Simulation summary

When Ta2MoRe [Fm-3m] is calculated with DFT (PBEsol), the density is 16.60 g/cm³ and the states at Fermi level is 0.48 per eV per atom.
When BaPdTe2 [Cmcm, No. 63] is calculated with r2SCAN+rVV10, the density is 6.17 g/cm³, the energy above competing phases is 124 meV/atom and the cohesive energy is 4.04 eV/atom.
We ran DFT (r2SCAN) on Mg2HgIn [P4/mmm, No. 123] and found that its density is 7.01 g/cm³, its energy above competing phases is 24 meV/atom, its cohesive energy is 1.73 eV/atom and its states at Fermi level is 0.34 per eV per atom.
When LiSr2Sn3 [Pmmn, No. 59] is calculated with r2SCAN+rVV10, the density is 5.06 g/cm³, the cohesive energy is 3.33 eV/atom and the states at Fermi level is 0.295 per eV per atom.
When ZrTi2O3 [P-62m] is calculated with r2SCAN+rVV10, the density is 5.97 g/cm³, the energy above competing phases is 51 meV/atom, the cohesive energy is 6.92 eV/atom and the states at Fermi level is 0.07 per eV per atom.
When β-potassium ditelluride is calculated with r2SCAN+rVV10, the density is 3.41 g/cm³, the energy above competing phases is 17 meV/atom and the cohesive energy is 2.71 eV/atom.
When RbUO3Cl [C2/m, No. 12] is calculated with DFT (r2SCAN), the density is 5.09 g/cm³, the energy above competing phases is 19 meV/atom and the cohesive energy is 5.58 eV/atom.
When RhPtP [F-43m] is calculated with DFT (PBEsol), the density is 12.62 g/cm³ and the states at Fermi level is 0.72 per eV per atom.
When Hf5Pb3O [P63/mcm] is calculated with DFT (PBEsol), the density is 14.54 g/cm³ and the states at Fermi level is 0.54 per eV per atom.
When LiOCN [R3m] is calculated with r2SCAN+rVV10, the density is 1.93 g/cm³, the energy above competing phases is 99 meV/atom and the cohesive energy is 5.34 eV/atom.
We ran r2SCAN+rVV10 on K2HfS2F2 [C2/m, No. 12] and found that its density is 4.08 g/cm³, its energy above competing phases is -51 meV/atom and its cohesive energy is 5.00 eV/atom.
When AuSb6 [R-3, No. 148] is calculated with DFT (r2SCAN), the density is 8.09 g/cm³, the energy above competing phases is 53 meV/atom, the cohesive energy is 2.64 eV/atom and the states at Fermi level is 0.48 per eV per atom.
When AgTaO3 [Pmmm] is calculated with DFT (r2SCAN), the density is 6.98 g/cm³ and the cohesive energy is 6.00 eV/atom. Measurements on AgTaO3 (perovskite type) find a density of 9.244 g/cm³ (X-ray cell volume).
When cubic zirconium vanadate [Pa-3, No. 205] is calculated with DFT (r2SCAN), the density is 2.86 g/cm³, the energy above competing phases is -37 meV/atom and the cohesive energy is 6.38 eV/atom. As measured, it has a density of 3.0223 g/cm³ (cubic, ceramic, 300 K, XRD Rietveld refinement).
When Mg2AgGe [Fm-3m] is calculated with DFT (r2SCAN), the density is 5.16 g/cm³, the energy above competing phases is 142 meV/atom, the cohesive energy is 2.66 eV/atom and the states at Fermi level is 0.29 per eV per atom.
When Mo2BC (molybdenum borocarbide) [Cmcm, No. 63] is calculated with DFT (r2SCAN), the density is 8.63 g/cm³, the energy above competing phases is 63 meV/atom, the cohesive energy is 6.55 eV/atom and the states at Fermi level is 0.36 per eV per atom. Experimentally, it has a density of 8.74 g/cm³ (from unit cell).
We ran DFT (r2SCAN) on Ca3In10Sb2Te [P4/mmm, No. 123] and found that its density is 6.02 g/cm³, its cohesive energy is 2.82 eV/atom and its states at Fermi level is 0.47 per eV per atom.
When PdGe2S2 [R-3, No. 148] is calculated with DFT (r2SCAN), the density is 5.16 g/cm³, the cohesive energy is 3.87 eV/atom and the states at Fermi level is 0.127 per eV per atom.
We ran r2SCAN+rVV10 on Zr2B2Se [P63/mmc, No. 194] and found that its density is 6.81 g/cm³, its energy above competing phases is 61 meV/atom, its cohesive energy is 6.68 eV/atom and its states at Fermi level is 0.13 per eV per atom.
When Cu6P2Se [I4/mmm, No. 139] is calculated with DFT (r2SCAN), the density is 6.71 g/cm³, the energy above competing phases is 24 meV/atom, the cohesive energy is 3.74 eV/atom and the states at Fermi level is 0.35 per eV per atom.
When KCd4As3 [P4/mmm, No. 123] is calculated with r2SCAN+rVV10, the density is 5.73 g/cm³ and the cohesive energy is 2.24 eV/atom.
We ran r2SCAN+rVV10 on MgWO4 [P21212] and found that its density is 6.95 g/cm³ and its cohesive energy is 6.19 eV/atom. Measurements on MgWO4 (P2/c) find a density of 6.89 g/cm³.
We ran DFT (r2SCAN) on SrC4O4 (strontium squarate) [I-4m2, No. 119] and found that its density is 2.67 g/cm³, its energy above competing phases is 459 meV/atom and its cohesive energy is 5.98 eV/atom.
When Ca2Si2I [P63/mmc, No. 194] is calculated with r2SCAN+rVV10, the density is 3.50 g/cm³, the energy above competing phases is 83 meV/atom, the cohesive energy is 3.96 eV/atom and the states at Fermi level is 0.35 per eV per atom.
We ran DFT (r2SCAN) on Mg2Ti2C [P-3m1, No. 164] and found that its density is 3.11 g/cm³, its energy above competing phases is 0 meV/atom, its cohesive energy is 4.53 eV/atom and its states at Fermi level is 0.46 per eV per atom.
When LaPO4 (lanthanum phosphate) [I-42m, No. 121] is calculated with DFT (r2SCAN), the density is 4.74 g/cm³, the energy above competing phases is 55 meV/atom and the cohesive energy is 6.36 eV/atom. Experimentally, LaPO4 (monazite, P21/c) has a density of 5.08 g/cm³ (calculated from cell).
When Ba2P7Br [P21/m] is calculated with r2SCAN+rVV10, the density is 3.70 g/cm³, the energy above competing phases is -28 meV/atom and the cohesive energy is 4.02 eV/atom.
We ran DFT (PBEsol) on Ta3CAs2 [P63/mmc, No. 194] and found that its density is 13.06 g/cm³ and its states at Fermi level is 0.21 per eV per atom.
When NaCl-type gallium telluride is calculated with DFT (r2SCAN), the density is 6.52 g/cm³, the energy above competing phases is 229 meV/atom, the cohesive energy is 2.77 eV/atom and the states at Fermi level is 0.37 per eV per atom. Experimentally, GaTe (monoclinic, C2/m) has a density of 5.44 g/cm³.
We ran DFT (r2SCAN) on BeAs9 [P3m1, No. 156] and found that its density is 5.13 g/cm³, its energy above competing phases is 101 meV/atom, its cohesive energy is 2.93 eV/atom and its states at Fermi level is 0.20 per eV per atom.
When W3O6(BO3)2 [P31m, No. 157] is calculated with DFT (r2SCAN), the density is 5.24 g/cm³, the energy above competing phases is 43 meV/atom and the cohesive energy is 6.48 eV/atom.
We ran r2SCAN+rVV10 on K2SnI4 [C2/m, No. 12] and found that its density is 3.57 g/cm³, its energy above competing phases is 35 meV/atom and its cohesive energy is 2.75 eV/atom.